DFT results

Task: estimate the HSEsol result for As1 Cu12 Nb3 Te16 in No. 217.
Answer: volume 26 Å³ per atom

Q: What does r2SCAN+rVV10 give for Ag2 Rb1 S4 Sb1 in No. 154?
A: The formation energy is -0.5 eV per atom.

Q: What does r²SCAN give for Al8 In3 P12 Tl1 in No. 1?
A: The formation energy is -0.6 eV per atom.

Q: What does r2SCAN+rVV10 give for the (001) surface of Hg5Ga2Se8 in I-4m2?
A: The surface energy is 0.3 J/m².

Task: estimate the r²SCAN result for Fe2 Ge2 La1 in No. 139.
Answer: formation energy -0.4 eV per atom

Task: estimate the r²SCAN result for the (211) L12 TiPd$_{3}$ surface in No. 221.
Answer: surface energy 2.0 J/m²

Task: estimate the r²SCAN result for C$_\text{i}$ in Ge1 Nb1 in No. 198.
Answer: binding energy of one added C atom -1.82 eV, volume that one added C atom takes up 7.3 Å³ and change of the cell's net moment with one C atom added 0.00 μB

Task: estimate the r²SCAN result for Ti3GaC in Cmcm.
Answer: formation energy -0.8 eV per atom